DFT results

Crystal  Case  Functional  Remark  Quadrupole coupling C_Q of ¹⁷O [MHz]  Field-gradient asymmetry η
amorphous InGaZnO4 (cooled at 270 K/ps)  O atom (bonded to 2 In and 1 Ga at 1.86 to 2.14 Å), defect-free, quenched sample 7  DFT (r2SCAN)  such values missed their lab check; a learned potential made the glass  5.17  0.28